First-principles data

formula; symmetry; system; theory; remark; quadrupole coupling eQVzz/h of ¹¹⁵In [MHz]; net spin on the atom (in its Voronoi cell) [electrons]
InGaZnO4; P2/m; N on O's site, Ga and Zn ordered in rows, charge +1, spin 1, on the O site with 2 Ga and 2 Zn at a mean 1.99 Å, about Cs symmetry, nucleus: In with 6 O at 2.15 to 2.25 Å, 3.12 Å from the atom with the most spin; r2SCAN on HSE06 geometries; this charge is never the stable one; 185; -0.003
bixbyite indium oxide; -; Cr-for-In substitution (Cr_In), charge +1, spin 1, on the In site with 6 O at a mean 2.19 Å, about C2 symmetry, nucleus: In with 6 O at 2.16 to 2.30 Å, 3.35 Å from the atom with the most spin, mean of 2 alike; PBEsol on HSE06 geometries; -; 190; 0.007